intermetallic HfNb2Re3 (space group P4/mmm)
functional: r²SCAN
DOS at EF with SOC: 0.59 per eV per atom

La2Pt4Ga3Sb (lanthanum platinum gallium antimonide) (space group P-4m2)
functional: r²SCAN
DOS at EF with SOC: 0.50 per eV per atom